First-principles data

the learned potential PET-MAD (on structures that it relaxed and DFT didn't) run on tetragonal Ca2BeGe2O7 [P-421m], ion: Cu, by: interstitial finished: ML-potential diffusion barrier for interstitial Cu = 2.37 eV, ML-potential 3D percolation barrier for interstitial Cu migration = 2.42 eV
the learned potential PET-MAD (on structures that it relaxed and DFT didn't) run on cubic AcAlO3 [Pm-3m], ion: Cu, by: interstitial finished: ML-potential diffusion barrier for interstitial Cu = 0.51 eV, ML-potential 3D percolation barrier for interstitial Cu migration = 0.51 eV
the learned potential PET-MAD (on structures that it relaxed and DFT didn't) run on cubic SrGeO3 [Pm-3m], ion: Cu, by: interstitial finished: ML-potential diffusion barrier for interstitial Cu = 1.45 eV, ML-potential 3D percolation barrier for interstitial Cu migration = 1.45 eV
the learned potential PET-MAD (on structures that it relaxed and DFT didn't) run on cubic Be4B6O12Te [I-43m], ion: Cu, by: interstitial finished: ML-potential diffusion barrier for interstitial Cu = 2.02 eV, ML-potential 3D percolation barrier for interstitial Cu migration = 2.02 eV
the learned potential PET-MAD (on structures that it relaxed and DFT didn't) run on rhombohedral CoAlO3 [R-3], ion: Cu, by: interstitial finished: ML-potential diffusion barrier for interstitial Cu = 3.38 eV, ML-potential 3D percolation barrier for interstitial Cu migration = 3.38 eV